Compound  Space group  System  Theory  Remark  Result
molecular O2 interstitial defect in amorphous GaZnO (Ga/Zn = 1/1)  -  at the edge of a void, where it stays an S = 1 O2 molecule at net charge 0, one O with no metal neighbor and the other attached to Zn at 2.39 Å  HSE06 (relaxed in HSE06)  a learned potential made the glass; not checked against measurements, and a related check on crystals missed; one site in one model  charge-state transition level (0/-2) under the CBM 1.11 eV; charge-state transition level (0/-1) under the CBM 1.00 eV; charge-state transition level (-1/-2) under the CBM 1.22 eV
non-crystalline InGaZnO4  -  O atom (neighbours Ga at 1.94 Å (which has 5 O), In at 2.28 Å (6 O), In at 2.33 Å (5 O), Zn at 2.34 Å (5 O), In at 2.43 Å (6 O)), defect-free quenched configuration #6  LAK ΔSCF on r²SCAN geometries  not checked against measurements; a learned potential made the glass  O 1s binding energy relative to the average for oxygen in the defect-free film -0.15 eV
amorphous Al2O3 with 7.2 OH per 100 Å² of surface  -  reaction [C2H3O2]* + MoCp2H2 → H* + [C2H3O2]MoH(C5H5)2* (MoCp2H2 = bis(cyclopentadienyl)dihydridomolybdenum) at a full inhibitor layer of acetic acid (bound by AcOH + OH* → C2H3O2* + H2O; 5.4 per nm²), less one molecule per cell,, 1.11 nm² periodic slab, gas held at 10 Pa  transition-state theory on r²SCAN+rVV10  not checked against measurements; from a constrained structure, not a true saddle; one patch of a glass that a learned potential made; the product can fall back, so it assumes a further step that takes 1 s; the reference layer relaxed to a lower form; the slab has a lower form; with estimated vibrations  log10 of net reaction events per site per second at 150 °C, disregarding competing reactions -28.3; log10 of net reaction events per site per second at 250 °C, disregarding competing reactions -25.5; log10 of net reaction events per site per second at 350 °C, disregarding competing reactions -23.6
hydroxylated β-Ga2O3(010), with 5.8 terminal OH and 5.8 bridging OH per nm², after replacing 8.7 OH per nm² by Cl  -  removal of one surface atom as GaCl3(g), 1.37 nm² cell  HSE06//r²SCAN+rVV10  not checked against measurements; a rebuilt layer, which a real surface needn't reach; an upper bound  removal energy at the easiest site found, with any ligands taken from the surface 0.80 eV
monoclinic HfO2  P21/c  interstitial W, charge +3, spin 1/2, about C1 symmetry, nucleus: Hf with 7 O at 2.04 to 2.25 Å, 3.86 Å from the atom with the most spin  HSE06  hardly checked against measurements for such a metal; the isotropic part lacks core polarization  isotropic component of the ¹⁷⁷Hf hyperfine tensor 9.46 MHz; b(¹⁷⁷Hf) in A∥ = a + 2b 0.67 MHz
oxygen–platinum neutral-atom pair in isolation  -  lowest electronic state obtained, classical binary collision, repulsive part of the potential only, energy in the centre-of-mass frame  scalar-relativistic ωB97M-V  not checked against measurements  momentum-transfer cross section at 100 eV 2.86 Å²; momentum-transfer cross section at 300 eV 1.79 Å²; momentum-transfer cross section at 1000 eV 0.955 Å²; momentum-transfer cross section at 3000 eV 0.466 Å²
Dy-doped wurtzite AlN with Dy on 8.33% of cation sites  -  fully relaxed, one Al44Dy4N48 SQS, uniform switching through the layered hexagonal (P6_3/mmc) structure  r²SCAN+rVV10  4f levels left out  V‡ per cation site 20.63 Å3; axial ratio c/a at the transition state 1.269; calculated band gap (at the transition state) 3.3 eV
Sr2ZrO4 (Ruddlesden-Popper)  -  (001) layer biaxially strained by 0%, P42/ncm space group  PBEsol  not checked against measurements  lowest Γ-point optical phonon frequency (28-atom cell, no LO-TO splitting) 38 cm⁻¹; highest Γ-point optical phonon frequency (28-atom cell, without LO-TO splitting) 783 cm⁻¹
ruthenium (0001) surface with an ordered (2×2) oxygen adlayer in hcp hollows at 1/4 monolayer coverage  -  aniline adsorbed, 1.01 nm² supercell  rev-vdW-DF2//r²SCAN+rVV10  not checked against measurements  adsorption energy of the intact molecule, negative when bound -1.55 eV
the gas-phase dissociative electron attachment e⁻ + Ni(dmap) → Ni⁻ + dmap  -  dmap: 1-dimethylamino-2-propoxo  r²SCAN-D4//ωB97X-D3(BJ)  not checked against measurements; the double hybrid and the other functionals disagree  Eth (thermochemical, 0 K) 2.57 eV
gaseous POBr3  -  name: tribromooxophosphorus  binary-encounter-Bethe (BEB) theory on Hartree-Fock orbitals with an ωB97M-V threshold  not checked against measurements  σ_max (total electron-impact ionization) 14.3 Å²; peak position of the electron-impact ionization cross section 72 eV
(2×1) reconstruction of clean Si(001)  -  band of the Si-P stretch of PH2 bonded to Si (mixed with the skeletal bend at Si bonded to C, P and two Si; skeletal bend at CH bonded to three Si; one mode per cell) at the reacting site after the step PH3(g) → PH2* + H* (at the two atoms of one dimer (bare Si and bare C)), cell area 2.4 nm²  rev-vdW-DF2  the product may have lower forms  average length of the stretching bonds 2.285 angstrom